tetragonal ZrTiAs (I4/mmm) (10 GPa) was studied in rMS-RPBEl, where its computed bandgap equals 0.0 eV.

Within M06-HF, trigonal Rb₂AgIrCl₆ (P3̄m1) (remark: doubtful: the step to a band edge, which was taken from another method's bands, may not hold here) is found to have a computed bandgap of 9.4 eV.